First-principles data

Crystal, Symmetry, Case, Method, Calculated band gap [eV], experiment
Hg2GeF6, R3m, -, G0W0 with spin-orbit coupling, 4.12, -
CsCl-type TlCl, -, start: r²SCAN, GW (G0W0@r2SCAN), 3.64, "band gap = 3.25 eV (CsCl structure, 4.2 K, indirect, X6+ to R6-)"
hexagonal intermetallic PaRuSn, P-62m, -, DFT (r2SCAN), 0.00, -
cubic CsInSiF6, F-43m, -, hybrid DFT (HSE06), 5.91, -